First-principles data

According to r²SCAN+D3(BJ)-ATM, MgZnAl4O8 (F-43m) has an enthalpy of formation of -3.11 eV per atom.
According to r²SCAN, a neutral N monovacancy (next to 4 In) in In3GaN3As (P3m1) (32-atom simulation cell) (remark: doubtful) has a net spin magnetization integrated over the cell of 0.002 Bohr magnetons and a highest spin moment of any atom of 0.000 Bohr magnetons.
According to PBE0@PBE, a neutral Te vacancy (site 6 of 6) in MgCd3Zn2Te6 (P3m1) (36-atom cell) has a calculated largest energy gap near the Fermi level of 2.174 eV and a calculated E_LUMO − E_HOMO of 2.174 eV.
According to r²SCAN+D3(BJ), a neutral Cl monovacancy (next to 1 Cd and 2 Zn) in Zn3CdCl8 (R-3m) (24-atom simulation cell) has a net spin magnetization integrated over the cell of 1.003 Bohr magnetons and a highest spin moment of any atom of 0.306 Bohr magnetons.
According to PET-OMat-S (machine-learned potential), a neutral P vacancy in Rh2P (Fm-3m) (24-atom cell, Rh-rich) has a ΔEf of 2.66 eV.
At the LDA level, a (001)-oriented slab of In (~13 Å thick, outermost In replaced by Ag) (remark: doubtful) shows a density of electronic states g(E) within roughly 0.2 eV on either side of the Fermi level of 0.342 states/eV per atom.
At the GGA-PBE level, Sc6Al3InN10 (Pm) shows a harmonic average of the effective mass of holes over crystal directions of 0.688 m_e.
According to LDA, the (111) Cu3Au-type VPt3 surface (thickness t = 9.0 Å) has a density of electronic states g(E) within roughly 0.2 eV on either side of the Fermi level of 1.259 states/eV per atom, a near-EF spin polarization of 54.76 % and a highest spin moment of any atom of 0.981 Bohr magnetons.